Formula & Symmetry & Theory & Result \\
\hline
Cm$_{4}$Po$_{3}$S$_{4}$ & C2/m, monoclinic & r2SCAN+rVV10 & Bader partial charge averaged over Cm sites 1.76 e; avg. Bader charge (Po) -0.72 e; avg. Bader charge (S) -1.23 e \\
MgHgSe$_{2}$ & I-42d, tetragonal & r2SCAN+rVV10 & avg. Bader charge (Mg) 1.65 e; avg. Bader charge (Hg) 0.44 e; avg. Bader charge (Se) -1.05 e \\